LiScIn₂Br₆ [P2₁/c] / r²SCAN+rVV10 / volume 29 Å³/atom
RbTh₂Se₆ [Immm] / r²SCAN+rVV10 / volume 29 Å³/atom